Computed values

AM05 gives CaAlSiH(11-20) surface (space group P3m1) (8.2 Å thick film) an ionization energy of 3.89 eV.